Crystal  Space group  Case  Theory  Remark  Result
H-terminated Si(100)-(2×1) with one H per dimer atom  -  reaction Si-H* + SbCl3 → Si-SbCl2* + HCl (ligand exchange on a hydrogen-ended surface), 1.18 nm² surface cell  ωB97M-V//r²SCAN+rVV10 with a CCSD(T) cluster correction  not checked against measurements  E_ads before reaction (negative = bound) -0.49 eV; reaction energy ΔE, separated reactants → separated products -0.10 eV; E(adsorbed products) − E(separated reactants), before desorption -0.12 eV; desorption energy E_des (gaseous product) 0.02 eV
cubic In2O3  -  substitutional Ag impurity at the In site, In site with O coordination number 6 and average bond distance 2.18 Å, supercell moment 0 μB for charge +2, 1 μB for charge +1  HISS  a lower electronic state was found; such values missed their lab check  Eem for electron capture at q = +2 (vertical, if radiative) 1.70 eV
a-C:H with 36 at.% H (modeled as C96H54)  -  reaction C-C + HBr → C-Br + H-C of one molecule with one C-C bond, low-product site with a 1.55 Å C–C bond, target C bound to 1 H and 2 C, leaving C bound to 1 H and 3 C inclined at 103°, 114° and 117° to the bond  PBE0-D3(BJ) on r²SCAN+rVV10 geometries  the same calculation in r2SCAN+rVV10 missed its lab check on reaction energies; the glass is a bond-switching model; the molecule splits at another bond first  E(product) − E(empty glass) − E(free molecule) -0.06 eV
GaN:F (P63mc, [F] = 2.7×10²¹ cm⁻³, 6.25% of N sites)  -  neutral dopant superlattice, lattice fixed at the undoped r2SCAN value, Cs site, without SOC  LAK on r²SCAN geometries  not checked against measurements; another form is close in energy, and other methods may prefer it; one dopant per cell can't show mixed charge states  host-band free-carrier count per dopant 0.00
Re  P6_3/mmc  -  RPBE on rescaled r²SCAN geometries  not checked against measurements  bulk Sharvin conductance per unit area in the [1-100] direction at room temperature 1.10 ×10¹⁵ S/m²
MoC  P-6m2  Li dissolved, chemical potentials bounded by the elemental phases or spontaneous vacancy formation, competing compounds not considered  RPBE on r²SCAN geometries  the same calculation in r2SCAN missed its lab check  equilibrium Ea for Mo-vacancy-assisted diffusion from the ground-state site, Mo-rich 8.61 eV; Q (V_Mo mechanism, equilibrium, C-rich, from the most stable site) 7.87 eV
the gas-phase protolysis Ga(C2H5)2I + HI → Ga(C2H5)I2 + C2H6  -  -  ωB97X-D3(BJ)  -  reacting Ga-C bond length in reactant 1 1.96 Å; first-reactant Mayer bond order for the Ga–C bond that undergoes reaction 1.03; first reactant's Hirshfeld charge on gallium 0.46 e; R_H–I (reacting bond in reactant 2) 1.61 Å; Mayer bond order of the second reactant's reacting hydrogen–iodine bond 0.99
gas-phase dissociative ionization e⁻ + MnCp(CO)2(PF3) → MnCp(CO)(PF3) + CO⁺ + 2 e⁻  -  -  B2GP-PLYP-D3(BJ)//ωB97X-D3(BJ)  not checked against measurements; the double hybrid and the other functionals disagree; a ground state's spin is unsure; spin-contaminated  0 K thermochemical threshold energy 17.45 eV
vacant O site in amorphous Ga–Zn oxide (Ga:Zn = 1:2)  -  per-site values, averaged  r²SCAN + transition-state theory  a learned potential made the glass; not checked against measurements  log10 vacancy hopping rate [s⁻¹], lowest-Ea jump, charge +2, 100 °C 2.9; log10 vacancy hopping rate [s⁻¹], lowest-Ea jump, charge +2, 250 °C 5.8; log10 vacancy hopping rate [s⁻¹], lowest-Ea jump, charge +2, 400 °C 7.4
monoclinic HfO2  P21/c  Lu on Hf's site next to Ti on Hf's site, charge 0, spin 1/2, about C1 symmetry, nucleus: Ti with 7 O at 1.82 to 2.24 Å, part of the defect, 2.08 Å from the atom with the most spin  hybrid DFT (HSE06)  not checked against measurements  CQ(⁴⁷Ti) 21.7 MHz; EFG asymmetry (Vxx − Vyy)/Vzz 0.70
InGaZnO4 in a low-density amorphous state at 5.53 g/cm³  -  O atom (bonded to 3 Ga; 3.15 Å from the defect) at an O vacancy with one H 4.3 Å away (charge +1; as H on metal; the missing O was bonded to 3 Ga and 1 Zn; the metals nearest to the vacant site are Ga at 2.1 Å, Zn at 2.2 Å, Ga at 2.4 Å, Ga at 2.5 Å and Ga at 3.1 Å)  DFT (r2SCAN)  not checked against measurements; a learned potential made the glass; the structure isn't a minimum in HSE06; without the cell's charged background, about 0.2 eV higher per unit of positive charge; with the core hole its sign may differ  ΔEB(O 1s, initial state) with respect to the pristine-film O average 0.47 eV; initial-state O 1s core-level binding energy shift relative to the same atom in the defect-free structure 0.27 eV
clean (0001) surface of ruthenium  -  band of the wag of CH2 bonded to O and Ru (one mode per cell) at the reacting site after the step OMe* → H2C=O* + H* (earlier: OMe is adsorbed alone), cell area 1.0 nm²  rev-vdW-DF2  not checked against measurements; the product may have lower forms  per-cell infrared absorption intensity for light polarized normal to the surface 0.4 km/mol
amorphous InGaO_x (In/Ga = 1/5)  -  O atom (bonded to 3 Ga; 3.06 Å from the defect) at an O vacancy (charge +2; the missing O was bonded to 1 In and 2 Ga; nearest metals Ga at 1.9 Å, In at 2.2 Å, Ga at 2.3 Å, Ga at 3.2 Å and Ga at 3.3 Å)  DFT (r2SCAN)  not checked against measurements; a learned potential made the glass; without the cell's charged background, about 0.2 eV higher per unit of positive charge; with the core hole its sign may differ  ΔEB(O 1s, initial state) with respect to the pristine-film O average 0.31 eV; initial-state O 1s core-level binding energy shift relative to the same atom in the defect-free structure 0.15 eV
α-cristobalite SiO2 (101) with silanol number αOH = 4.9 nm⁻² (single silanols)  -  intact adsorbed HfCp2Cl2, coverage = 0.61/nm2  r²SCAN on r²SCAN+rVV10 geometries  -  adsorption-induced vacuum level shift ΔE_vac (relative to the surface without adsorbate) -0.25 eV
Zn6 cluster on Ag(111)  -  unreacted with the surface  RPBE  the same calculation in r2SCAN+rVV10 missed its lab check  heaped or upright form energy, taken relative to the flat-lying form 0.03 eV
interstitial H in amorphous In-Si-Zn oxide (In:Si:Zn = 3:1:2)  -  mean over sites  HISS + transition-state theory with r²SCAN prefactors  a learned potential made the glass; not checked against measurements; in r2SCAN it would probably ionise first at some sites  log10 of the jump rate in Hz at 100 °C, lowest-barrier H hop between metal neighbours, charge state -1 0.9; log10 of the jump rate in Hz at 250 °C, lowest-barrier H hop between metal neighbours, charge state -1 4.4; log10 of the jump rate in Hz at 400 °C, lowest-barrier H hop between metal neighbours, charge state -1 6.3
amorphous InGaO_x (In/Ga = 3/1)  -  Ga atom (neighbours O at 1.85, 1.85 and 1.89 Å; H at 1.65 Å; nearest metal In at 3.33 Å; 1.65 Å from the defect) at an O vacancy with one H 3.7 Å away (charge -1; as H on metal; the missing O was bonded to 2 In and 1 Ga; the metals nearest to the vacant site are In at 2.0 Å, In at 2.0 Å, In at 3.4 Å, In at 3.4 Å and In at 3.5 Å)  DFT (r2SCAN)  such values missed their lab check; a learned potential made the glass; metals trap two of the electrons, and in HSE06 such forms are almost never as stable as charge +1  nuclear quadrupole coupling constant C_Q of ⁷¹Ga 22.8 MHz; electric-field-gradient (EFG) asymmetry η 0.59
amorphous InGaO_x (In/Ga = 1/2)  -  O atom (bonded to 1 In and 2 Ga at 1.83 to 2.12 Å), sample 6, generated by quenching, no defect introduced  r²SCAN with semicore states  such values missed their lab check; a learned potential made the glass  electric quadrupole coupling constant C_Q of the O-17 nucleus 4.76 MHz
SiH3SiHSiH3 adsorbed on Si-terminated tetragonal MoSi2(112) precovered with 3.6 (Cp) per nm²  -  1.65 nm² cell  rev-vdW-DF2  this method missed its lab check on clean surfaces; the layer rearranges into a higher form than its reference, and a lower one may exist; the search may have missed a lower arrangement of the layer; the clean surface's cell may differ in width  adsorption energy relative to that on the clean surface (positive = destabilized) 1.35 eV
Ir_Si defect in the topmost plane of the Si-terminated (011) surface of IrSi  -  lattice parameters b < a < c  rev-vdW-DF2  this method missed its lab check on pure metals  E_f(Ir_Si) with respect to solid Ir and Si 2.69 eV
wurtzite Al0.67Sc0.33N(0001) capacitor with short-circuited Mo(110) electrodes  -  8 cation planes thick, ordered alloy with zigzag chains of the rarer cation, bcc Mo strained to fit the film, abrupt single-domain model, with Al in place of all the outermost cations at its top interface  TASK on r²SCAN+rVV10 geometries  not checked against measurements  shift in the average of the top and bottom electron barriers on switching the polarization from down to up -0.09 eV
rutile TiO2 with 2 Ga for Ti and 1 O vacancy in 8 formula units  -  lowest arrangement found, (101) film clamped to the lattice of RuO2, space group P1  DFT (PBEsol)  not checked against measurements; for one orientation of the dopants; the film keeps a shear from its dopants' order  in-plane epitaxial strain applied through basal lattice constant a (positive for tension) -2.78 %; c-parameter misfit strain imposed on the film plane (+ tensile, − compressive) 4.24 %
amorphous In-Zn oxide (In:Zn = 1:2)  -  O atom (bonded to 1 In and 3 Zn; 3.30 Å from the defect) at an O vacancy with one H 2.9 Å away (charge -1; as H on metal; the missing O was bonded to 1 In and 3 Zn; the metals nearest to the vacant site are Zn at 1.5 Å, Zn at 1.6 Å, Zn at 1.9 Å, In at 2.7 Å and In at 2.9 Å)  DFT (r2SCAN)  such values missed their lab check; a learned potential made the glass; metals trap two of the electrons, and in HSE06 such forms are almost never as stable as charge +1  electric quadrupole coupling constant C_Q of the O-17 nucleus -1.90 MHz; electric-field-gradient (EFG) asymmetry η 0.45
ordered AlSb0.5As0.5  P-4m2  substitutional Mn impurity at the Al site, atomically ordered alloy, each species in equilibrium with its pure elemental phase  r²SCAN+rVV10 with HSE06 band edges  not checked against measurements  formation energy ΔEf with the Fermi level at the center of the bandgap 0.82 eV; stable charge state q at midgap EF -1 e
inverse spinel Zn2SnO4  P4_122  substitutional Ir impurity at the Sn site  DFT (r2SCAN)  -  dNN(Ir–O) at q = -1 2.07 Å; off-centre displacement of the Ir atom at charge -1 0.07 Å
Mg3CdTe4  P-43m  K on Cd's site, an ordered alloy  DD-RSH-CAM  spin-orbit coupling matters here, and is left out; a charge may not be stable; a lower state may be missing; this method missed its lab check  (+2/+1) level relative to the valence band maximum 0.18 eV; (+2/+1) level's depth below the conduction band minimum 3.18 eV
amorphous 2:1:2 indium-gallium-zinc oxide  -  O atom (bonded to 2 In and 1 Zn; 3.92 Å from the defect) at an O vacancy with one H 2.2 Å away (charge -1; as H on metal; the missing O was bonded to 1 In and 3 Zn; the metals nearest to the vacant site are Zn at 1.5 Å, In at 1.9 Å, Zn at 2.4 Å, Zn at 2.5 Å and Zn at 3.7 Å)  DFT (r2SCAN)  such values missed their lab check; a learned potential made the glass; metals trap two of the electrons, and in HSE06 such forms are almost never as stable as charge +1  electric quadrupole coupling constant C_Q of the O-17 nucleus 6.31 MHz; electric-field-gradient (EFG) asymmetry η 0.62
Si_C near the nitrided SiO2/4H-SiC(11-20) heterointerface  -  on the 4H-SiC side, 6.8 Å from interface 2, site with 4 Si nearest neighbors  hybrid DFT (HSE06)  one site in one model  net spin polarization N↑ − N↓ in charge state +1 1 Bohr magnetons; length of the shortest bond formed by the Si atom, with Si, in the +1 charge state 2.160 Å; intrinsic atomic orbital (IAO) partial charge of Si in charge state +1 -0.11 e; maximum on-site spin moment from Hirshfeld partitioning, on Si, charge state +1 0.23 Bohr magnetons
SiC  P6_3mc  Mg substituting for Si at the C-core basal-plane 90° Shockley partial, 4H polytype, Burgers vector 1/3⟨1-100⟩, line along ⟨11-20⟩, glide plane (0001), core structure: glide set, with the double-period reconstruction, one defect per 12.3 Å of line  dielectric-dependent r²SCAN hybrid on r²SCAN geometries  the same calculation in r2SCAN missed its lab check in Si  Eb to the dislocation (Eb > 0 attractive), EF at midgap, q_core = -1, q_bulk = -2 0.99 eV
the reaction Al(CH3CH(CH2)CH3)2* + ZrCpCl3* → Al(CH3CH(CH2)CH3)2Cl* + ZrCpCl2* on Al-terminated D023-ZrAl3(110)  -  -  harmonic transition-state theory on rev-vdW-DF2  this method missed its lab check on barriers; only an estimate, as no saddle converged  log10 of the site-normalized forward rate constant in s⁻¹ at unit coverages, 200 °C 9.4; log10 of the site-normalized forward rate constant in s⁻¹ at unit coverages, 300 °C 10.0; log10 of the site-normalized forward rate constant in s⁻¹ at unit coverages, 400 °C 10.4; log10(k_rev/s⁻¹) at 300 °C, per site at unit coverages 7.0
LaF3(0001)  -  ligand transfer F* + TiBr4 → Br* + TiFBr3, which hands Br to a top La atom (originally bonded to 9 F), 1.33 nm² cell  ωB97M-V//r²SCAN+rVV10  r2SCAN+rVV10 missed its lab check on barriers; a higher saddle may lie on the way; other bonds change too; the saddle may be that of another motion  activation barrier relative to the adsorbed state 0.33 eV; relative energy of the transition state, with the separated reactants as zero -1.02 eV; transition-state energy relative to the adsorbed products 0.81 eV; overall energy barrier, desorption included (largest energy rise from any state to any later state) 1.37 eV
amorphous 3:2:1 indium-gallium-zinc oxide  -  O atom (bonded to 2 In and 1 Zn; 3.23 Å from the defect) at an O vacancy holding one H (charge -1; as H on metal; the missing O was bonded to 1 In, 1 Ga and 1 Zn; nearest metals In at 1.7 Å, Ga at 1.8 Å, Ga at 2.7 Å, Ga at 3.1 Å and In at 3.7 Å)  DFT (r2SCAN)  such values missed their lab check; a learned potential made the glass; metals trap two of the electrons, and in HSE06 such forms are almost never as stable as charge +1; includes a lasting rearrangement of the glass  electric quadrupole coupling constant C_Q of the O-17 nucleus 5.12 MHz; electric-field-gradient (EFG) asymmetry η 0.49